Formula; Space group; Functional; Remark; ΔEf [eV atom⁻¹]
Zr5S4; I4/m; PBEsol; -; -1.41
HfNi2As2; P-3m1; MS1; doubtful: it includes the strain energy of another functional's geometry; -0.59
NiPSe3; C2/m; HSE06; "not the ground state; doubtful: it includes the strain energy of another functional's geometry"; -0.42
CoRuPt2Ni3; Imm2; PBEsol; -; 0.02